At the r2SCAN+rVV10 shifted to the HSE06 gap level, orthorhombic CsAu2AsS4 (I222) shows a refractive index at long wavelengths of 2.36, an electronic permittivity of 5.57, a refractive index at 589 nm of 2.55, a birefringence at long wavelengths of 0.197, a birefringence at 589 nm of 0.219 and an onset of direct absorption at 1 per μm of 2.67 eV. At the r2SCAN shifted to the HSE06 gap level, monoclinic TlPm(SeO4)2 (C2/m) shows a refractive index at long wavelengths of 1.71, an electronic permittivity of 2.93, a refractive index at 589 nm of 1.74, a birefringence at long wavelengths of 0.041, a birefringence at 589 nm of 0.043 and a Abbe number of 40. According to r2SCAN+U shifted to the HSE06 gap, škáchaite (CaCo(CO3)2) has a refractive index at long wavelengths of 1.71, an electronic permittivity of 2.92, a refractive index at 589 nm of 1.73, a birefringence at long wavelengths of 0.191, a birefringence at 589 nm of 0.202 and a Abbe number of 54. At the r2SCAN+rVV10 shifted to the HSE06 gap level, monoclinic Tl2HgPuS4 (P2/m) shows a refractive index at long wavelengths of 3.24, an electronic permittivity of 10.5, a refractive index at 589 nm of 3.38, a birefringence at long wavelengths of 0.259, a birefringence at 589 nm of 0.492 and an onset of direct absorption at 1 per μm of 0.92 eV. According to r2SCAN+rVV10 shifted to the HSE06 gap, monoclinic Rb2InNpBr6 (P21/c) has a refractive index at long wavelengths of 1.81, an electronic permittivity of 3.28, a refractive index at 589 nm of 1.86, a birefringence at long wavelengths of 0.036, a birefringence at 589 nm of 0.042 and a Abbe number of 24. At the r2SCAN+rVV10 shifted to the HSE06 gap level, LiY4BiS8 (R3m) shows a refractive index at long wavelengths of 2.39, an electronic permittivity of 5.71, a refractive index at 589 nm of 2.54, a birefringence at long wavelengths of 0.020, a birefringence at 589 nm of 0.028 and a Abbe number of 12. According to r2SCAN+U+rVV10 shifted to the HSE06 gap, Sr2PbMnCl8 (P2/m) has a refractive index at long wavelengths of 1.78, an electronic permittivity of 3.19, a refractive index at 589 nm of 1.82, a birefringence at long wavelengths of 0.071, a birefringence at 589 nm of 0.079 and a Abbe number of 31. According to r2SCAN shifted to the HSE06 gap, orthorhombic RbF3 (P212121) has a refractive index at long wavelengths of 1.72, an electronic permittivity of 2.95, a refractive index at 589 nm of 1.80, a birefringence at long wavelengths of 0.356, a birefringence at 589 nm of 0.422 and a Abbe number of 12. At the r2SCAN shifted to the HSE06 gap with spin–orbit coupling level, tetragonal ordered RbI0.8Br0.2 (I4/mmm) shows a refractive index at long wavelengths of 1.68, an electronic permittivity of 2.82, a refractive index at 589 nm of 1.71, a birefringence at long wavelengths of 0.000, a birefringence at 589 nm of 0.000 and a Abbe number of 28. According to r2SCAN+rVV10 shifted to the HSE06 gap, monoclinic molybdic anhydride (Pc) has a refractive index at long wavelengths of 2.42, an electronic permittivity of 5.86, a refractive index at 589 nm of 2.56, a birefringence at long wavelengths of 0.339, a birefringence at 589 nm of 0.422 and an onset of direct absorption at 1 per μm of 3.38 eV. Experiment gives MoO3 (Pnma) a refractive index of 2.3 and an electronic permittivity of 5 (300 K, average over directions). According to r2SCAN+U shifted to the HSE06 gap, monoclinic Mn(SO4)Cl (C2/c) has a refractive index at long wavelengths of 1.92, an electronic permittivity of 3.70, a refractive index at 589 nm of 2.04, a birefringence at long wavelengths of 0.376, a birefringence at 589 nm of 0.504 and an onset of direct absorption at 1 per μm of 2.66 eV. According to r2SCAN+rVV10 shifted to the HSE06 gap, Tl2LaHoS4 (P2/m) has a refractive index at long wavelengths of 2.57, an electronic permittivity of 6.60, a refractive index at 589 nm of 2.76, a birefringence at long wavelengths of 0.048, a birefringence at 589 nm of 0.063 and an onset of direct absorption at 1 per μm of 3.15 eV.